First-principles data

According to DFT (PBEsol), K3LuNb2O8 (space group P-3m1) has a volume per atom of 17.0 Å^3/atom.
At the mBJ level, CaMg2P2O8 (space group P-3) (remark: doubtful) shows a directional harmonic mean hole mass ⟨1/m_h*⟩⁻¹ of 5.321 mₑ.
According to MS1, V2Tl (space group I4/mmm) has a N(E) within ~0.2 eV of E_F of 0.661 states/eV per atom and a mean Fermi speed of 3.743 10⁵ m/s.
At the optB88-vdW level, ZrSnPtS6 (space group P3m1) shows a volume per atom of 21.6 Å^3/atom.
According to AM05, Au2Cu3In (space group P-62m) has a N(E) within ~0.2 eV of E_F of 0.336 states/eV per atom.
According to HSE06 hybrid DFT, LiO8 (space group C2) (remark: doubtful: it relaxed to a cell whose proportions differ from the given one's by over 8%) has a volume per atom of 10.8 Å^3/atom.
According to SOGGA11-X, CoBr3 (space group C2/m) (using the IrBr3 cell parameters) has a theoretical E_g (direct) of 4.500 eV.
According to rev-vdW-DF2, TeSeO6 (space group R-3) (+2.4% uniaxial strain along [0001]) has a volume per atom of 11.2 Å^3/atom.
According to DFT (PBEsol), Cd2HgSeTe2 (space group C2) has a B_0 of 38 GPa.
According to DFT (PBEsol), NaAgIn2Se3Te (space group P1) (remark: doubtful: the cell and its end members may not have kept one structure) has an E_mix (ref. Ag2In2Se3Te and Na2In2Se3Te, both C2) of 11.05 meV/atom.
At the SevenNet-l3i5 (machine-learned potential) level, ZnPb2SnTe4 (space group P2/m) shows an isotropic shear modulus μ (Hill approximation) of 13.56 GPa, a Hill-averaged Young's modulus of 36.48 GPa, a ν_VRH of 0.345, a polycrystalline longitudinal sound velocity of 2.815 km/s, a polycrystalline transverse sound velocity of 1.369 km/s and a θ_D^el of 144.5 K.
According to HSE06 hybrid DFT, Nb3Zn2In (space group P4/mmm) has a theoretical band gap of 0.00 eV.
At the HSE06+D3 level, TiP2O6F2 (space group P-3m1) (+1.5% biaxial strain in the (0001) plane) shows a lattice parameter a of 5.296 angstrom, a mass per unit volume of 2.825 g/cm3, an average nearest-neighbor distance of 1.551 angstrom, a smallest first-neighbour distance of phosphorus of 1.506 angstrom, a distance from P to its farthest first-shell neighbor of 1.543 angstrom and a strain perpendicular to the (0001) plane of -1.886 %.
According to HSE06 hybrid DFT, TlInRuH6 (space group P312) has a volume per atom of 12.8 Å^3/atom.
According to DFT (PBEsol), Mg3CdO2S2 (space group C2) (remark: doubtful) has a directional harmonic mean hole mass ⟨1/m_h*⟩⁻¹ of 3.351 mₑ.
At the optB86b-vdW level, Na3Mg2BiO6 (space group C2/m) shows a formation energy of -2.05 eV per atom.
According to PBEsol+D3, CaMgBiCl (space group R-3m) has a theoretical band gap of 1.46 eV.
According to vdW-DF, HgPtCl6 (space group C2/m) (remark: without LO-TO splitting) has a top zone-centre optical mode of 299 cm-1.
According to r2SCAN meta-GGA, ordered In0.6Al0.4Sb0.4As0.6 (space group R3m) (-1% axial strain in the [1-100] direction) has a volume per atom of 28.7 Å^3/atom.
According to GLLB-SC, BaAgSeF (space group P4/nmm) (+3% strain along the [100] axis, no transverse cell relaxation) has a theoretical band gap of 2.47 eV.
At the DD-RSH-CAM level, In2AlP2As (space group I-4m2) shows a theoretical E_g (direct) of 1.588 eV.
At the MS-B86bl level, Ti3ReNi2 (space group P4/mmm) shows a theoretical band gap of 0.00 eV.
At the r2SCAN+SOC level, ordered Cd0.6Hg0.4S0.2Se0.8 (space group R3m) (remark: doubtful: the gap is so narrow that the bands may be crossed or inverted) shows a theoretical E_g (direct) of 0.023 eV.
According to r2SCAN+rVV10, FePt2Ni (space group P4/mmm) (+0.5% (001) biaxial strain) has a theoretical band gap of 0.00 eV.